First-principles data

| Crystal | Symmetry | Case | Method | Remark | Result |
|---|---|---|---|---|---|
| VNi | P21/m | -0.8% uniaxial strain along [010] | HSE12s | - | atomic volume 11.4 Å³ per atom |
| monoclinic Al$_{3}$AgNi$_{2}$ | P2/m, no. 10 | - | DFT (PBEsol) | - | atomic volume 13.1 Å³ per atom |
| hexagonal Sn$_{2}$CGe | P6$_{3}$mc, no. 186 | - | HSE06 hybrid DFT | - | Debye temperature from elastic constants 319.2 K |
| orthorhombic HgMg$_{5}$O$_{6}$ | Amm2, no. 38 | - | r2SCAN meta-GGA | - | density 4.796 g cm⁻³; mean nearest-neighbour (NN) spacing 2.015 Å; cell length a 4.324 Å; b 3.535 Å; c 18.94 Å; mean Hg-site bond distance (CN = 5) 2.249 Å |
| W7Ge | Pm-3 | - | MACE-MPA-0 (machine-learned potential) | - | lowest optical phonon frequency at Γ (imaginary shown as negative) 75.81 cm⁻¹ |
| BaPt2Cu4 | I4/mmm | - | DFT (PBEsol) | without LO-TO splitting | ω$_{max}$(Γ) 231 cm⁻¹ |
| enargite-type Cu$_{3}$PS$_{4}$ | - | - | HSE06 hybrid DFT | - | theoretical direct band gap 2.402 eV |
| tetragonal CdBeGe$_{2}$As$_{4}$ | I$\bar{4}$, no. 82 | uniaxial strain ε = +1% along [001] | PET-OMat-S (machine-learned potential) | without LO-TO splitting | ω$_{max}$(Γ) 463 cm⁻¹ |
| AgSnSb | F-43m | +0.75% uniaxial strain along [001] | vdW-DF2 | - | atomic volume 30.5 Å³ per atom |
| rhombohedral ordered CdS$_{0.5}$Se$_{0.5}$ | R3m, no. 160 | (0001)-plane biaxial strain: -3% | MS1 | - | theoretical E$_{gap}$ 1.01 eV |
| rhombohedral CdLuPO | R$\bar{3}$m, no. 166 | lattice fixed to that of LuZnPO | r2SCAN meta-GGA | without LO-TO splitting | ω$_{max}$(Γ) 531 cm⁻¹ |
| tetragonal Al$_{4}$YSr | I$\bar{4}$m2, no. 119 | - | SevenNet-0 (machine-learned potential) | - | G$_{VRH}$ 17.55 GPa; E$_{VRH}$ 47.20 GPa; elastic tensor component C$_{11}$ 61.62 GPa; elastic tensor component C$_{12}$ 41.19 GPa; elastic tensor component C$_{13}$ 41.31 GPa; elastic tensor component C$_{33}$ 92.34 GPa |
| pyrochlore Ta$_{2}$Cd$_{2}$O$_{7}$ | - | - | r2SCAN+D3(BJ)-ATM | - | lowest optical phonon frequency at Γ (imaginary shown as negative) 44.82 cm⁻¹; one-third of the trace of the high-frequency dielectric tensor 5.165; polarization-averaged long-wavelength refractive index 2.273; Δn (n$_{e}$ − n$_{o}$) 0.000 |
| tetragonal Ti$_{2}$As | P4/nmm, no. 129 | lattice fixed to that of Sc$_{2}$As | DFT (PBEsol) | without LO-TO splitting | ω$_{max}$(Γ) 275 cm⁻¹ |
| orthorhombic Pt$_{5}$Mn | Cmmm, no. 65 | (010)-plane biaxial strain: -1% | HSE06 hybrid DFT | - | total magnetic moment per atom 0.98 μ_B/atom |
| tetragonal W$_{3}$Ta | P4/mmm, no. 123 | - | DFT (PBEsol) | - | lowest optical phonon frequency at Γ (imaginary shown as negative) 147.2 cm⁻¹ |
| orthorhombic MoAsP | Pmn2$_{1}$, no. 31 | - | TM | - | atomic volume 17.2 Å³ per atom |
| tetragonal ordered In$_{0.8}$Al$_{0.2}$N | I$\bar{4}$m2, no. 119 | - | DFT-LDA | doubtful: it includes the strain energy of another functional's geometry | ΔH$_{f}$ -0.45 eV atom⁻¹ |
| orthorhombic ZnBeS$_{2}$ | Pmn2$_{1}$, no. 31 | - | GLLB-SC | - | theoretical direct band gap 4.744 eV |
| InAl2Te3 | C2/m | - | rVV10 | - | m$_{h}$* (harmonic average over directions) 0.397 m_0; G$_{VRH}$ 12.25 GPa; E$_{VRH}$ 31.20 GPa; max. Γ phonon freq. (computed cell) 398.5 cm⁻¹; ν$_{VRH}$ 0.274 |
| tetragonal ordered Cd$_{0.5}$Zn$_{0.5}$S | I$\bar{4}$2d, no. 122 | - | HSE06 hybrid DFT | - | theoretical E$_{gap}$ 2.60 eV |
| tetragonal Ni$_{2}$MoTi$_{3}$ | P4/mmm, no. 123 | - | r2SCAN meta-GGA | - | electronic density of states near the Fermi level (within about 0.4 eV) 1.023 states/eV per atom |
| trigonal MoW$_{2}$Ta$_{2}$N$_{5}$ | P3m1, no. 156 | - | HSE06 hybrid DFT | without LO-TO splitting | ω$_{max}$(Γ) 586 cm⁻¹ |
| hexagonal In$_{2}$RuMg$_{6}$ | P$\bar{6}$2m, no. 189 | - | MS1 | - | ΔH$_{f}$ -0.09 eV atom⁻¹ |